Calculated properties

tetragonal scheelite VBiO4, Sn replacing Bi, growth conditions giving the lowest defect formation energy / r2SCAN with HSE06 band edges / formation energy ΔEf with the Fermi level at the center of the bandgap: 0.97 eV